Crystal	Space group	System	Theory	Remark	Result
tetragonal (P42/nmc) Hf0.5Zr0.5O2 with Bi on 18.8% of the cation sites and compensating vacancies on 4.69% of the O sites	-	stress-free, one quasi-random Hf13Zr13Bi6O61 cell	DFT-PBEsol	not checked against measurements; the tetragonal cell is distorted, and is tetragonal only on average	orientationally averaged ε∞ 5.69
bare Ru(0001)	-	reaction Hf(NMe2)4 → Hf(NMe2)3* + NMe2* (Hf(NMe2)4 = tetrakis(dimethylamido)hafnium) at a full inhibitor layer of butanethiol (bound by BuSH → C4H9S* + ½ H2; 5.7 per nm²), 1.57 nm² cell	optB88-vdW//r²SCAN+rVV10	not checked against measurements; a surface atom is drawn up, over an unknown barrier; from a constrained structure, not a true saddle	apparent barrier (transition state vs. separated reactants) 6.30 eV; activation barrier relative to the adsorbed state 7.06 eV; shift of the transition-state energy by the inhibitor, inhibited less uninhibited surface, each at its best site 8.86 eV
amorphous In-Ga-Zn oxide (In:Ga:Zn = 1:4:1)	-	O atom (bonded to 2 Ga and 1 Zn; 3.78 Å from the defect) at an O vacancy (charge +2; the missing O was bonded to 1 In and 2 Ga; nearest metals Ga at 2.1 Å, Ga at 2.3 Å, Ga at 2.5 Å, In at 2.9 Å and Ga at 2.9 Å)	DFT-r2SCAN	not checked against measurements; a learned potential made the glass; without the cell's charged background, about 0.2 eV higher per unit of positive charge; with the core hole its sign may differ	initial-state O 1s core-level binding energy shift relative to the O average in the defect-free film -0.21 eV; initial-state O 1s core-level binding energy shift relative to the same atom in the defect-free structure -0.11 eV
2H-MoS2	P63/mmc	Cl on S's site next to interstitial H, 2H polytype, at the measured lattice, charge 0, Cs symmetry, local vibrational mode: the 4th highest of 5, mostly of atoms other than the defect's H, in a phonon gap	DFT-r2SCAN	-	fraction of the mode's kinetic energy on a Cl atom 1.86 Å from the defect's H atom 0.60; kinetic energy fraction of the mode localized on a Mo atom near the defect 0.07; fraction of the mode's kinetic energy on a Mo atom 1.62 Å from the defect's H atom 0.05